* transition state of the gas-phase protolysis Rh(EtCp)(chd) + N2H4 → Rh(NH2NH)(chd) + EtCpH, singlet path; EtCpH: 1-ethylcyclopentadiene, chd: 1,3-cyclohexadiene: ωB97X-D3(BJ) bond-forming H···C distance 1.21 Å, H–C Mayer bond order (forming bond) 0.68
* gas-phase reaction Mo(MeCp)(CO)2(NO) + Si(NH2)4 → Mo(NHSi(NH2)3)(CO)2(NO) + MeCpH, second reactant: a molecular model of an amino group; surface modeled: silicon nitride; MeCpH: 1-methylcyclopentadiene: ωB97X-D3(BJ) H–C internuclear separation for the new bond in the second-listed product 1.11 Å, Mayer bond index for the H-C bond formed in the second product 0.92
* the transition state of the gas-phase protolysis Si(CH3)(NH2)3 + NH3 → Si(NH2)4 + CH4, singlet path: ωB97X-D3(BJ) bond-forming H···C distance 1.60 Å, H–C Mayer bond order (forming bond) 0.37